First-principles data

Calculations on Cu₃CsTe₂ (C2/m) with r2SCAN+rVV10 yield a ΔHf of -0.41 eV/atom.
Calculations on AuNa₃Se₂ (R-3c) with HSE06 hybrid DFT yield a calculated energy band gap of 2.93 eV.
With DFT (PBE), we obtain for BiInGd (P4/nmm) a density of 8.89 g/cm³, a formation energy with respect to competing phases of 81 meV atom⁻¹, a cohesive energy of 3.38 eV/atom and a density of states at the Fermi level of 0.53 per eV per atom.
Calculations on trifluorophosphine oxide (P-3m1) with DFT (PBE) yield a ΔHf of -2.46 eV/atom.